Simulation summary

According to a collision-limit estimate on ωB97M-V//PBE0-D3(BJ), the gas-phase reaction V(O)Et3 → V(O)Et2 + Et (remark: not checked against measurements) has a log10 of an upper bound on the high-pressure rate constant in s⁻¹ (200 °C) of -1.9, a log10 of an upper bound on the high-pressure rate constant in s⁻¹ (300 °C) of 1.7 and a log10 of an upper bound on the high-pressure rate constant in s⁻¹ (400 °C) of 4.2.